Simulation summary

film of PbTi3O7(001) [P2_1/m] on TeO2(110) [P4_12_12]; r²SCAN+rVV10; ideal work of separation: 0.95 J m⁻²; shortest interfacial contact distance: 1.88 Å; interfacial dipole energy: 0.47 eV
film of Co2Si(100) [Pnma] on Cs2SnCl6(100) [Fm-3m]; r²SCAN+rVV10 (remark: this method failed a lab check: work of separation); ideal work of separation: 0.52 J m⁻²